Calculations on ordered AlSe₀.₂₅S₀.₇₅ (space group P3m1) (keeping the Ga₄SeS₃ lattice) with HSE06@PBE yield a calculated energy gap of 1.85 eV.

Calculations on GdY2N3 (space group P-3m1) with MS2 yield a calculated energy gap of 0.00 eV.

With PBE+SOC, we obtain for K₂TlIn (space group F4̄3m) a calculated energy gap of 0.00 eV.

With HSE06@PBE, we obtain for wurtzite CdS (space group P6₃mc) (+1.2% [0001] uniaxial strain) a calculated energy gap of 2.09 eV. In experiments on unstrained CdS (hexagonal, P63mc), the band gap is 2.42 eV.

Calculations on Hf2ZrTiO8 (space group Pm) with DFT-HSE06 yield a calculated energy gap of 4.71 eV.

Calculations on ordered Sn₀.₅Ge₀.₂₅Si₀.₂₅ (space group R3m) ([0001] axis strained by -3%, remaining dimensions unchanged) with DFT (LDA) yield a calculated energy gap of 0.00 eV.

Calculations on 4H-SiC (P = 15 GPa) with GW (G0W0@PBEsol) yield a calculated energy gap of 3.11 eV. In experiments on SiC (4H, P63mc) at ambient pressure, the band gap is 3.26 eV (300 K).

With DFT-PBE, we obtain for WRe2 (space group P-3m1) a calculated energy gap of 0.00 eV.

Calculations on Li₂AuP (space group P6₃/mmc) with PBE+D4 yield a calculated energy gap of 0.00 eV.

Calculations on Ga₂AlP₃ (space group P3m1) ((112̄0) in-plane biaxial strain of +1%, no out-of-plane cell relaxation) with DFT (LDA) yield a calculated energy gap of 1.50 eV.

With DFT-PBEsol, we obtain for LiZn₄PBi₂ (space group P4/mmm) (P = 3 GPa) a calculated energy gap of 0.00 eV.

Calculations on Zr3HfO8 (space group Amm2) (+1.5% biaxial strain in the (001) plane) with DFT-PBE yield a calculated energy gap of 3.87 eV.